With GGA-PBE, we obtain for Ca2Pt (space group Fm-3m) a density of 5.35 g/cm³, a cohesive energy of 3.87 eV/atom and a states at Fermi level of 0.28 per eV per atom.